formula	space group	system	method	result
gamma-HAlO2	Cmc21	-	HSE06@PBE	calculated energy gap 7.3 eV
β-SnF2	P212121	(001) surface, 16.5 Å film	DFT (PBEsol)	calculated Eg (direct) 3.961 eV